F-terminated m-HfO₂(-111) (18.3 F nm⁻²), reaction Hf* + 4 F* + 2 pyridine(g) → Hf vacancy + HfF4(py)2(g) (py = pyridine) at a top Hf atom (originally bonded to 6 F; already out on the surface, 6.3 Å from its lattice site), rebuilt surface geometry, in-plane cell area 1.31 nm²
functional: r2SCAN+rVV10
remark: not checked against measurements; the surface has many rebuilt forms, and lower ones may exist; the surface is metastable, as it has a lower form
ΔE_rxn per atom removed (overall reaction): 0.32 eV

(110) CuBr, reaction Cu* + Br* + PMe3(g) → Cu vacancy + CuBr(PMe3)(g) at a top Cu atom (originally bonded to 3 Br), cell area 1.78 nm²
functional: r2SCAN+rVV10
remark: not checked against measurements; the whole slab distorted, so it may not be the real surface
ΔE_rxn per atom removed (overall reaction): 0.30 eV

chlorinated (-111) facet of m-HfO₂ carrying 9.2 Cl per square nanometre, reaction Hf* + 4 Cl* + 3 Htfac(g) → Hf vacancy + HfCl(tfac)3(g) + 3 HCl(g) (tfac = trifluoroacetylacetonate) at a top Hf atom (originally bonded to 4 O and 3 Cl), cell area 1.31 nm²
functional: r2SCAN+rVV10
remark: this method missed its lab check on which materials etch; includes the strain of a crowded layer; may include a rearrangement of the surface
ΔE_rxn per atom removed (overall reaction): 0.55 eV

HfF₄ bulk [C2/c], etch reaction HfF4(s) + en(g) → HfF4(en)(g) (en = ethylenediamine)
functional: rev-vdW-DF2//r2SCAN+rVV10
remark: only r2SCAN+rVV10 has a lab check's verdict
ΔE_rxn per atom removed (overall reaction): 0.19 eV